Simulation summary

At the LAK on r²SCAN geometries level, an O atom (neighbours Ga at 1.82 Å (which has 3 O), Zn at 1.98 Å (4 O), In at 2.14 Å (5 O); 2.84 Å from the defect) at an O vacancy (charge +1; the missing O was bonded to 1 In and 2 Ga; nearest metals Ga at 1.7 Å, In at 2.2 Å, Ga at 2.5 Å, Zn at 3.0 Å and Ga at 3.5 Å) in amorphous InGaZnO4 of low density (5.53 g/cm³) (remark: not checked against measurements; a learned potential made the glass; it may ionize in a larger cell; this form is never the stable one in HSE06) shows an isotropic ¹⁷O hyperfine coupling of -34.7 MHz, a principal ¹⁷O hyperfine value (smallest in size) of -22.7 MHz, a principal ¹⁷O hyperfine value (middle in size) of -22.9 MHz and a principal ¹⁷O hyperfine value (largest in size) of -58.5 MHz. According to DFT-r2SCAN, an O atom (neighbours Ga at 1.89 Å (which has 3 O), Ga at 1.91 Å (4 O), Zn at 2.07 Å (4 O), In at 2.48 Å (6 O); 3.22 Å from the defect) at an O vacancy (charge +1; the missing O was bonded to 2 Ga and 1 Zn; nearest metals Ga at 1.7 Å, Zn at 2.9 Å, Ga at 3.0 Å, Ga at 3.1 Å and Ga at 3.3 Å) in amorphous In-Ga-Zn oxide (In:Ga:Zn = 1:3:2) (remark: not checked against measurements; a learned potential made the glass; this form is never the stable one in HSE06) has an isotropic ¹⁷O hyperfine coupling of -52.5 MHz, a principal ¹⁷O hyperfine value (smallest in size) of -42.6 MHz, a principal ¹⁷O hyperfine value (middle in size) of -42.7 MHz and a principal ¹⁷O hyperfine value (largest in size) of -72.3 MHz. According to LAK on r²SCAN geometries, an O atom (neighbours Zn at 1.97 Å (which has 3 O), Zn at 2.03 Å (4 O), In at 2.13 Å (5 O), In at 2.22 Å (6 O); 2.93 Å from the defect) at an O vacancy (charge +1; the missing O was bonded to 1 In and 2 Zn; nearest metals Zn at 1.7 Å, Zn at 1.9 Å, In at 2.1 Å, Zn at 3.4 Å and Zn at 3.5 Å) in amorphous indium-zinc oxide (1:1 In:Zn) (remark: not checked against measurements; a learned potential made the glass; this form is never the stable one in HSE06) has an isotropic ¹⁷O hyperfine coupling of -27.0 MHz, a principal ¹⁷O hyperfine value (smallest in size) of -19.2 MHz, a principal ¹⁷O hyperfine value (middle in size) of -19.4 MHz and a principal ¹⁷O hyperfine value (largest in size) of -42.2 MHz. According to DFT-r2SCAN, an O atom (neighbours Ga at 1.85 Å (which has 4 O), Ga at 1.98 Å (5 O), Ga at 2.02 Å (4 O); 2.79 Å from the defect) at an O vacancy holding one H (charge 0; as H on metal; the missing O was bonded to 3 Ga; nearest metals Ga at 1.8 Å, Ga at 2.0 Å, Ga at 2.1 Å, Ga at 3.2 Å and Ga at 3.4 Å) in amorphous Ga$_2$O$_3$ (remark: not checked against measurements; a learned potential made the glass; this form is never the stable one in HSE06) has an isotropic ¹⁷O hyperfine coupling of -102 MHz, a principal ¹⁷O hyperfine value (smallest in size) of -74.0 MHz, a principal ¹⁷O hyperfine value (middle in size) of -75.0 MHz and a principal ¹⁷O hyperfine value (largest in size) of -157 MHz. At the DFT-r2SCAN level, an O atom (neighbours Zn at 1.90 Å (which has 4 O), Zn at 1.94 Å (5 O), Zn at 1.97 Å (4 O); 2.48 Å from the defect) at interstitial H (charge 0; as H on metal; nearest metals Zn at 1.7 Å, Zn at 1.8 Å, Zn at 2.4 Å, Zn at 2.7 Å and Zn at 3.4 Å) in amorphous gallium-zinc oxide (1:5 Ga:Zn) (remark: a learned potential made the glass; the structure isn't a minimum in HSE06; this form is never the stable one in HSE06) shows an isotropic ¹⁷O hyperfine coupling of -28.0 MHz, a principal ¹⁷O hyperfine value (smallest in size) of -0.6 MHz, a principal ¹⁷O hyperfine value (middle in size) of -1.3 MHz and a principal ¹⁷O hyperfine value (largest in size) of -82.1 MHz. According to HSE06 on r²SCAN geometries, an O atom (neighbours Zn at 1.90 Å (which has 4 O), Zn at 1.92 Å (4 O), Zn at 1.92 Å (3 O), Zn at 2.08 Å (3 O); 2.48 Å from the defect) with the most spin in its sphere at an O vacancy holding two H (charge +1; as two H on metals; the missing O was bonded to 4 Zn; nearest metals Zn at 1.8 Å, Zn at 2.1 Å, Zn at 2.5 Å, Zn at 2.8 Å and Ga at 3.4 Å) in amorphous indium gallium zinc oxide with an atomic ratio of In:Ga:Zn = 1:3:6 (remark: a learned potential made the glass; the structure isn't a minimum in HSE06; this form is never the stable one in HSE06) has an isotropic ¹⁷O hyperfine coupling of -8.0 MHz, a principal ¹⁷O hyperfine value (smallest in size) of 40.0 MHz, a principal ¹⁷O hyperfine value (middle in size) of 40.0 MHz and a principal ¹⁷O hyperfine value (largest in size) of -105 MHz. According to DFT-r2SCAN, an O atom (neighbours Ga at 1.89 Å (which has 5 O), Ga at 1.91 Å (3 O), Ga at 2.02 Å (5 O), Zn at 2.39 Å (5 O); 2.32 Å from the defect) at an O vacancy (charge +1; the missing O was bonded to 3 Ga; nearest metals Ga at 1.6 Å, Ga at 2.7 Å, Ga at 2.8 Å, Ga at 3.1 Å and Ga at 3.4 Å) in amorphous gallium-zinc oxide (5:1 Ga:Zn) (remark: not checked against measurements; a learned potential made the glass; this form is never the stable one in HSE06) has an isotropic ¹⁷O hyperfine coupling of -67.3 MHz, a principal ¹⁷O hyperfine value (smallest in size) of -56.8 MHz, a principal ¹⁷O hyperfine value (middle in size) of -57.5 MHz and a principal ¹⁷O hyperfine value (largest in size) of -87.7 MHz. According to LAK on r²SCAN geometries, an O atom (neighbours Ga at 1.86 Å (which has 4 O), Zn at 1.97 Å (4 O), In at 2.19 Å (5 O), In at 2.35 Å (6 O); 3.06 Å from the defect) at an O vacancy holding one H (charge 0; as H on metal; the missing O was bonded to 2 In, 1 Ga and 1 Zn; nearest metals In at 2.0 Å, In at 2.0 Å, In at 2.6 Å, In at 3.3 Å and Ga at 3.5 Å) in amorphous indium gallium zinc oxide with an atomic ratio of In:Ga:Zn = 5:1:3 (remark: not checked against measurements; a learned potential made the glass; the structure isn't a minimum in HSE06; it may ionize in a larger cell; this form is never the stable one in HSE06) has an isotropic ¹⁷O hyperfine coupling of -42.5 MHz, a principal ¹⁷O hyperfine value (smallest in size) of -34.8 MHz, a principal ¹⁷O hyperfine value (middle in size) of -35.0 MHz and a principal ¹⁷O hyperfine value (largest in size) of -57.7 MHz. According to HSE06 on r²SCAN geometries, an O atom (neighbours Ga at 1.86 Å (which has 3 O), Ga at 1.89 Å (4 O), Zn at 2.02 Å (4 O); 3.23 Å from the defect) at an O vacancy holding one H (charge 0; as H on metal; the missing O was bonded to 2 Ga and 1 Zn; nearest metals Zn at 1.8 Å, Ga at 1.9 Å, Ga at 2.1 Å, Zn at 3.4 Å and Ga at 3.5 Å) in amorphous gallium-zinc oxide (1:1 Ga:Zn) (remark: not checked against measurements; a learned potential made the glass; this form is never the stable one in HSE06) has an isotropic ¹⁷O hyperfine coupling of -48.8 MHz, a principal ¹⁷O hyperfine value (smallest in size) of -39.6 MHz, a principal ¹⁷O hyperfine value (middle in size) of -39.9 MHz and a principal ¹⁷O hyperfine value (largest in size) of -67.1 MHz. According to LAK on r²SCAN geometries, an O atom (neighbours Ga at 1.82 Å (which has 3 O), Zn at 1.96 Å (4 O), In at 2.02 Å (4 O); 2.8 Å from the defect) at an O vacancy holding one H (charge 0; as H on metal; the missing O was bonded to 2 Ga and 1 Zn; nearest metals Ga at 1.9 Å, Zn at 2.5 Å, Ga at 2.7 Å, Zn at 3.1 Å and Zn at 3.2 Å) in amorphous indium gallium zinc oxide with an atomic ratio of In:Ga:Zn = 1:1:2 (remark: not checked against measurements; a learned potential made the glass; this form is never the stable one in HSE06) has an isotropic ¹⁷O hyperfine coupling of -45.3 MHz, a principal ¹⁷O hyperfine value (smallest in size) of -34.6 MHz, a principal ¹⁷O hyperfine value (middle in size) of -35.5 MHz and a principal ¹⁷O hyperfine value (largest in size) of -65.9 MHz. At the HSE06 on r²SCAN geometries level, an O atom (neighbours Ga at 1.86 Å (which has 4 O), Zn at 2.05 Å (4 O), Zn at 2.10 Å (5 O), Ga at 2.14 Å (5 O); 5.52 Å from the defect) at an O vacancy holding one H (charge 0; as H on metal; the missing O was bonded to 2 Ga; nearest metals Ga at 1.8 Å, Ga at 2.5 Å, Zn at 2.7 Å, Ga at 2.8 Å and Zn at 3.0 Å) in amorphous indium gallium zinc oxide with an atomic ratio of In:Ga:Zn = 1:4:1 (remark: not checked against measurements; a learned potential made the glass; this form is never the stable one in HSE06) shows an isotropic ¹⁷O hyperfine coupling of -62.9 MHz, a principal ¹⁷O hyperfine value (smallest in size) of -48.4 MHz, a principal ¹⁷O hyperfine value (middle in size) of -48.6 MHz and a principal ¹⁷O hyperfine value (largest in size) of -91.6 MHz.